First-principles data

| Compound | Case | Functional | Remark | Quadrupole coupling C_Q of ⁷¹Ga [MHz] |
|---|---|---|---|---|
| amorphous InGaZnO4 | Ga atom (bonded to 4 O at 1.82 to 1.86 Å), quenched sample no. 5, free of defects | LAK on r2SCAN geometries | such values missed their lab check; a learned potential made the glass | 10.7 |
| amorphous Ga2O3 | Ga atom (bonded to 5 O at 1.87 to 1.98 Å) (the lower in coupling of 2 such), quenched sample no. 4, free of defects | r2SCAN with semicore states | such values missed their lab check; a learned potential made the glass; the sign means little, as η is near 1 | -11.2 |